DFT results

With r²SCAN+rVV10, we obtain for K2MgGeCl6 (space group Fm-3m) a theoretical band gap E_g of 3.45 eV.
Calculations on CaW2B6 (space group Immm) with r²SCAN yield a formation energy per atom of -0.39 eV atom⁻¹.